{"formula": "InGaS2", "sg": "P63mc, #186", "xc": "PBE+D3(BJ)", "C13 [GPa]": 11.06, "C33 [GPa]": 38.60, "C44 [GPa]": 9.69}
{"formula": "PbCdF4", "sg": "P4/mmm, #123", "xc": "DFT (PBE)", "C13 [GPa]": 55.53, "C33 [GPa]": 140.3, "C44 [GPa]": 8.47, "ν_VRH": 0.391, "longitudinal wave velocity of the polycrystalline aggregate [km/s]": 3.865, "shear sound speed (polycrystalline) [km/s]": 1.637}
{"formula": "Al3PAs2", "sg": "P3m1, #156", "xc": "WC", "C13 [GPa]": 41.17, "C33 [GPa]": 149.3, "C44 [GPa]": 36.45, "ν_VRH": 0.272, "Vickers hardness H_V from an empirical formula [GPa]": 6.258, "longitudinal wave velocity of the polycrystalline aggregate [km/s]": 6.356}
{"formula": "SnSi9", "sg": "I-4, #82", "xc": "DFT (PBE)", "C13 [GPa]": 52.60, "C33 [GPa]": 139.2, "C44 [GPa]": 67.81, "ν_VRH": 0.218, "Vickers hardness H_V from an empirical formula [GPa]": 8.523, "longitudinal wave velocity of the polycrystalline aggregate [km/s]": 7.414}
{"formula": "PtAg", "sg": "P63/mmc", "xc": "DFT (PBEsol)", "C13 [GPa]": 124.3, "C33 [GPa]": 294.4, "C44 [GPa]": 34.68, "ν_VRH": 0.354, "longitudinal wave velocity of the polycrystalline aggregate [km/s]": 4.192, "shear sound speed (polycrystalline) [km/s]": 1.991}
{"formula": "Tl2ClBr", "sg": "P4/mmm", "xc": "DFT (LDA)", "C13 [GPa]": 11.03, "C33 [GPa]": 76.96, "C44 [GPa]": 3.08}
{"formula": "Al2AsSb", "sg": "R3m, #160", "xc": "DFT (PBEsol)", "C13 [GPa]": 33.10, "C33 [GPa]": 120.5, "C44 [GPa]": 28.83}
{"formula": "TiSiC2", "sg": "P-4m2, #115", "xc": "DFT (PBE)", "C13 [GPa]": 128.6, "C33 [GPa]": 293.1, "C44 [GPa]": 53.77, "ν_VRH": 0.346, "longitudinal wave velocity of the polycrystalline aggregate [km/s]": 8.669, "shear sound speed (polycrystalline) [km/s]": 4.202}
{"formula": "zirconium germanate", "sg": "I-4m2, #119", "xc": "DFT (r2SCAN)", "C13 [GPa]": 143.7, "C33 [GPa]": 271.4, "C44 [GPa]": 43.26, "ν_VRH": 0.359, "longitudinal wave velocity of the polycrystalline aggregate [km/s]": 7.248, "shear sound speed (polycrystalline) [km/s]": 3.399}
{"formula": "InGa3Sb4", "sg": "P-4m2", "xc": "DFT (PBEsol)", "remark": "doubtful", "C13 [GPa]": 36.40, "C33 [GPa]": 74.82, "C44 [GPa]": 30.30}
{"formula": "Mg2Zn4SSe5", "sg": "P3m1", "xc": "DFT (PBE)", "C13 [GPa]": 32.25, "C33 [GPa]": 102.2, "C44 [GPa]": 17.43}
{"formula": "CdSiCS", "sg": "P3m1", "xc": "DFT (PBEsol)", "C13 [GPa]": 59.87, "C33 [GPa]": 329.7, "C44 [GPa]": 42.29, "ν_VRH": 0.277, "longitudinal wave velocity of the polycrystalline aggregate [km/s]": 6.450, "shear sound speed (polycrystalline) [km/s]": 3.583}
{"formula": "GaAlWO6", "sg": "P-421m, #113", "xc": "DFT (PBE)", "C13 [GPa]": 131.4, "C33 [GPa]": 440.7, "C44 [GPa]": 109.7}
{"formula": "NiAs-type palladium antimonide", "case": "input structure in space group P63/mmc", "xc": "DFT (PBEsol)", "C13 [GPa]": 90.94, "C33 [GPa]": 187.7, "C44 [GPa]": 45.00, "ν_VRH": 0.371, "longitudinal wave velocity of the polycrystalline aggregate [km/s]": 4.230, "shear sound speed (polycrystalline) [km/s]": 1.916}
{"formula": "Al2GaN3", "sg": "I4/mmm, #139", "xc": "DFT (PBEsol)", "C13 [GPa]": 173.1, "C33 [GPa]": 410.2, "C44 [GPa]": 270.1, "ν_VRH": 0.193, "longitudinal wave velocity of the polycrystalline aggregate [km/s]": 9.862, "shear sound speed (polycrystalline) [km/s]": 6.083}
{"formula": "hafnium germanate", "sg": "P-421m, #113", "xc": "DFT (r2SCAN)", "C13 [GPa]": 162.5, "C33 [GPa]": 507.8, "C44 [GPa]": 126.8, "ν_VRH": 0.275, "longitudinal wave velocity of the polycrystalline aggregate [km/s]": 7.061, "shear sound speed (polycrystalline) [km/s]": 3.932}